GaAl3O6 [R3], Ce substituting for Al (site 3 of 3), 1 in 12 / DFT (PBEsol) / total magnetization of the cell 0.927 μ_B / maximum local spin moment 0.880 μ_B